DFT results

[r2SCAN] tetragonal Al₂ZnMgIr₄ (I4/mmm, no. 139): V/N = 13.7 Å³ per atom
[r2SCAN] tetragonal Ir₈Nb (I4/mmm, no. 139): electronic DOS in a window of about ±0.2 eV centered on the Fermi energy = 0.823 states/eV per atom